compound  space group  system  theory  result
NiPdFe  P-6m2, No. 187  -  r2SCAN meta-GGA  lattice constant a 4.115 Å; lattice constant c 2.595 Å; density 9.641 g/cm³; mean distance to the nearest neighbour 2.449 Å; mean distance from Fe to its 11 nearest neighbours 2.596 Å
Al2SrAs2  P6_3/mmc, No. 194  (11-20) surface plane, 4.0-Å-thick slab  HSE06 hybrid DFT  calculated smallest direct gap 1.264 eV
pyrochlore-type scandium disilicate  -  -  r2SCAN meta-GGA  median energy of the optical transitions 9.894 eV
Pd2LuSi  Pnma, No. 62  (100) surface plane, 10.7-Å-thick slab  r2SCAN+D3(BJ)-ATM  density of states within about 0.2 eV of the Fermi level 0.483 states/eV per atom